Task: estimate the PET-MAD-S 1.6 (machine-learned potential) result for Rb2Ag2HfSe4 in C222.
Answer: formation energy -1.12 eV/atom

Q: What does SevenNet-l3i5 (machine-learned potential) give for Ru6CoNi3 in P4mm?
A: The formation energy is 0.16 eV/atom.

Task: estimate the PBEsol result for SrCaRh2O6 in C2/m (remark: doubtful).
Answer: formation energy -1.75 eV/atom

Task: estimate the PBEsol result for Hf5Pd3 in P4/mmm.
Answer: formation energy -0.54 eV/atom

Task: estimate the MACE-MPA-0+D3(BJ) (machine-learned potential) result for Sn4GeS4Se6 in P3m1.
Answer: formation energy -0.40 eV/atom

Q: What does PBEsol give for hafnium indium carbide MAX phase in P63/mmc?
A: The formation energy is -0.78 eV/atom.

Task: estimate the PBEsol result for SrRuCoO6 in P-31m.
Answer: formation energy -1.40 eV/atom

Q: What does PBEsol give for DyMoO4 in I41/amd?
A: The formation energy is -2.60 eV/atom.